First-principles data

| formula | symmetry | system | functional | remark | result | measured |
|---|---|---|---|---|---|---|
| orthorhombic Ga₂SbAs | Pmm2 | 3/3 superlattice | GGA-PBEsol | - | density 5.465 g/cm³; mean distance to the nearest neighbour 2.512 Å; lattice constant a 4.165 Å; lattice constant b 12.55 Å; lattice constant c 5.861 Å; mean distance from Sb to its 4 nearest neighbours 2.619 Å | - |
| tetragonal La₄BiSbO₄ | P4/mmm | 1/1 superlattice | GGA-PBEsol | doubtful | density of states within about 0.4 eV of the Fermi level 0.176 states/eV per atom | - |
| monoclinic OsAsP | P2/m | 1/1 superlattice | GGA-PBEsol | - | density 10.41 g/cm³; mean distance to the nearest neighbour 2.386 Å; lattice constant a 5.268 Å; lattice constant b 2.964 Å; lattice constant c 6.051 Å; β of the conventional cell 91.99 ° | - |
| MoSeTe | - | two-dimensional (2D) nanosheet, bilayer, parallel stacking, Te over Se | r²SCAN | - | theoretical smallest direct gap 0.848 eV | - |
| orthorhombic Au₂Pd₃ | Immm | - | GGA-PBEsol | - | theoretical band gap 0.00 eV | - |
| VTeSe | - | two-dimensional (2D) nanosheet, bilayer, parallel stacking, Se over Te | PBE+D3(BJ) | doubtful | work function 4.76 eV | - |
| rhombohedral MoSTe | R3m | - | HSE06@PBE | - | theoretical band gap 0.73 eV | - |
| WSeTe | - | sheet, two layers, turned 180°, Se over W | HSE03 | doubtful | ionization energy 4.23 eV | - |
| tetragonal SrPdPt | P-4m2 | 2/2 superlattice | vdW-DF2 | doubtful: it includes the strain energy of another functional's geometry | energy of formation -0.89 eV/atom | - |
| anatase titania | I4₁/amd | - | GW (G0W0@PBE) | - | theoretical band gap 3.60 eV | band gap 3.23 eV (anatase) |
| trigonal ScInO₃ | P-3m1 | 2/2 superlattice | MACE-MPA-0 (machine-learned potential) | - | elastic constant C11 256.2 GPa; elastic constant C12 152.4 GPa; elastic constant C13 116.9 GPa; elastic constant C33 170.8 GPa; elastic constant C44 69.63 GPa | - |
| Y2AlN3 | Immm | - | GGA-PBE | - | density 5.301 g/cm³; mean distance to the nearest neighbour 2.243 Å; lattice constant a 3.266 Å; lattice constant b 4.835 Å; lattice constant c 9.793 Å; mean distance from Al to its 6 nearest neighbours 2.261 Å | - |
| hexagonal strontium manganite | P6₃/mmc | - | r²SCAN | - | largest spin moment on one atom 2.800 μB | SrMnO3 (cubic perovskite, Pm-3m): ordered moment 2.6 μB (for Mn) |
| HfCo2Ge | P4/mmm | - | MACE-MPA-0 (machine-learned potential) | - | energy of formation -0.28 eV/atom | - |
| cobalt dichloride | - | two-dimensional (2D) nanosheet, 2L, θ = 180°, Cl aligned over a deeper Cl atom | GGA-PBEsol | - | electron affinity 5.70 eV | - |
| orthorhombic In₂IBr | Amm2 | 3/3 superlattice | GGA-PBE | - | hole mass (harmonic mean over directions) 0.232 m_e | - |